Computed values

According to PBE+D3(BJ), the rhenium tungsten molybdenum telluride Re2WMoTe8 (space group Pm) (external pressure of 3 GPa) has a lattice parameter along the a axis of 6.261 Å, a b of 3.389 Å, a lattice parameter c of 13.14 Å, a crystallographic density D_x of 10.02 g/cm^3, an average nearest-neighbor distance of 2.685 Å and a min. Te–1NN distance of 2.645 Å. At the optB88-vdW level, HfNb3O8 (space group Immm) (at 3 GPa) shows a DOS within ~0.4 eV of E_F of 0.545 states/eV per atom.